## Ta3Sb2 in R-3m
DFT-r2SCAN results
density: 12.31 g/cm³
mean distance to the nearest neighbour: 2.866 Å
lattice constant a: 5.835 Å
lattice constant c: 21.58 Å
mean distance from the Ta site to its 11 nearest neighbours: 2.934 Å

## MgGeN2 in P-6m2
DFT (LDA) results
remark: doubtful
mean Fermi velocity: 1.998 10⁵ m/s

## LaIrP in I4_1md, ε_biax = -0.75% in the (110) plane
DFT-r2SCAN results
remark: without LO-TO splitting
highest zone-center phonon: 340 cm-1

## Mn2NiAgSb2 in R3m
PET-OMat-S (machine-learned potential) results
formation energy: 0.02 eV/atom

## GdScTe2 in R-3m, +1.6% uniaxial strain along [1-100]
DFT-r2SCAN results
magnetic moment: 1.74 μB/atom

## BaCaTiNbO6 in P4mm, under 5 GPa
DFT-PBE results
density of states at the Fermi level: 0.210 states/eV per atom

## NiS in Fm-3m
DFT-PBEsol results
density: 5.980 g/cm³
mean distance to the nearest neighbour: 2.327 Å
lattice constant a: 4.654 Å
mean distance from the Ni site to its 6 nearest neighbours: 2.327 Å
observed: NiS (γ, R3m): density = 5.34 g/cm³ (powder, 303 K, printed as relative density)

## AgAuRe2O8 in I-4
DFT-r2SCAN results
volume: 14.0 Å³/atom